First-principles data

| compound | space group | functional | remark | E_f [eV/atom] |
|---|---|---|---|---|
| YTl2GaSe4 | P2/m, #10 | DFT-PBE | doubtful: it includes the strain energy of another functional's geometry | -0.8 |
| ordered Ba0.5Sr0.5HfO3 | Amm2, #38 | DFT (LDA) | doubtful: it includes the strain energy of another functional's geometry | -3.7 |